First-principles data

Crystal & System & Theory & Remark & q_Bader(attacked C) [e] & Bader charge on the other C of the double bond [e] \\
\hline
hydrogenated amorphous carbon (a-C:H) with 36% H (modelled as C96H54) & reaction C=C + HBr → C(Br)-CH of one molecule with one C=C bond, at one 1.37 Å bond picked for a low product, with the attacked C bonded to 1 H and 2 C, and the double bond's other C to 3 C at angles of 108° and 127° to the bond, before the molecule comes & r²SCAN+rVV10 & the glass is a bond-switching model & -0.10 & 0.04 \\